First-principles data

| compound | symmetry | case | method | remark | result |
|---|---|---|---|---|---|
| YCuTe2 | P3m1 | - | DFT (PBEsol) | - | lowest optical phonon at the zone centre (negative if imaginary) 70.92 cm⁻¹ |
| orthorhombic TaNbV₂O₁₀ | Amm2, #38 | - | PBEsol+U | - | lowest optical phonon at the zone centre (negative if imaginary) -53.25 cm⁻¹; mean electronic relative permittivity 5.292; long-wavelength refractive index (mean over directions) 2.300 |
| monoclinic Li₂Mg₂TlGaO₆ | C2, #5 | ε_biax = -0.75% in the (001) plane | r2SCAN meta-GGA | - | lowest optical phonon at the zone centre (negative if imaginary) 129.3 cm⁻¹; mean electronic relative permittivity 3.994; long-wavelength refractive index (mean over directions) 1.999 |
| cubic Ba₂AlTaO₆ (barium aluminum tantalate) | Fm3̄m, #225 | - | MACE-MPA-0+D3(BJ) (machine-learned potential) | - | lowest optical phonon at the zone centre (negative if imaginary) 137.0 cm⁻¹ |
| tetragonal Cs₄BaSr₃Bi₄ | I4̄2m, #121 | ε_biax = -1.6% in the (001) plane | r2SCAN meta-GGA | - | lowest optical phonon at the zone centre (negative if imaginary) 27.57 cm⁻¹ |
| T′-La2CuO4 | I4/mmm | -1.5% biaxial strain in the (100) plane | HSE06 hybrid DFT | - | lowest optical phonon at the zone centre (negative if imaginary) 126.3 cm⁻¹ |
| rhombohedral Ba₆MgZnSe₈ | R32, #155 | - | HISS+SOC | - | lowest optical phonon at the zone centre (negative if imaginary) 49.09 cm⁻¹ |
| hexagonal CsKPdGe₂ | P6̄m2, #187 | ε_biax = +2% in the (101̄0) plane | HSE06 hybrid DFT | - | lowest optical phonon at the zone centre (negative if imaginary) 18.79 cm⁻¹ |
| tetragonal LiTlS | P4/nmm, #129 | - | vdW-DF2 | - | lowest optical phonon at the zone centre (negative if imaginary) 22.00 cm⁻¹ |
| monoclinic K₃RbGe₂As₄ | Cm, #8 | uniaxially strained by +2% along [100], zero transverse strain | r2SCAN meta-GGA | - | lowest optical phonon at the zone centre (negative if imaginary) 59.36 cm⁻¹ |
| orthorhombic Y₂NiAg | Amm2, #38 | - | DFT (PBEsol) | - | lowest optical phonon at the zone centre (negative if imaginary) 99.92 cm⁻¹ |
| orthorhombic Rb₄BiAsSb₄ | Fmm2, #42 | - | DFT (PBEsol) | doubtful: it relaxed to a cell whose proportions differ from the given one's by over 8% | lowest optical phonon at the zone centre (negative if imaginary) 22.87 cm⁻¹ |
| cubic V₆RhGa | Pm3̄, #200 | - | HISS | - | lowest optical phonon at the zone centre (negative if imaginary) 131.7 cm⁻¹ |
| trigonal V₂SiMoC₄ | P3m1, #156 | ε_biax = -0.5% in the (0001) plane | PET-MAD-S 1.6 (machine-learned potential) | - | lowest optical phonon at the zone centre (negative if imaginary) 83.75 cm⁻¹ |
| monoclinic Mo₂ReSSe₅ | Cm, #8 | ε_biax = -0.8% in the (001) plane | rVV10 | - | lowest optical phonon at the zone centre (negative if imaginary) 57.16 cm⁻¹ |
| hexagonal SrPt₂Cd₃ | P6/mmm, #191 | - | SevenNet-l3i5 (machine-learned potential) | - | lowest optical phonon at the zone centre (negative if imaginary) 26.28 cm⁻¹ |